Simulation summary

Pca2_1 ZrO2 (001) slab in vacuum (6 cation layers), P ∥ c, 1×2 lateral cell, 2 OH⁻ on the positive end and 2 H⁺ on the negative end, 1 Zr replaced by La with 1 H_i per 53 Å² cell, dopants in cation layer 1 counted from the negative face by r²SCAN on r²SCAN+rVV10 geometries (remark: the same calculation in r2SCAN+rVV10 missed its lab check; includes a rearrangement of a face with the dopants in the middle) -> segregation energy relative to the film center (negative if favorable) -1.873 eV per La